| Crystal | System | Functional | Remark | Thermodynamic transition level ε(+1/0) relative to the valence band maximum of amorphous InGaZnO4 [eV] |
|---|---|---|---|---|
| defect complex of an O vacancy and 2 N substituted for 2 adjoining O in the vicinity of the a-SiO2–a-InGaZnO4 interface (structural model 2) | 0.4 Å into the amorphous SiO2 from interface 1 | TASK | one site in one model; a nearby site is lower; a lower state of another sort isn't counted; includes a wider rearrangement of the stack; the same calculation in HSE06 missed its lab check | 0.21 |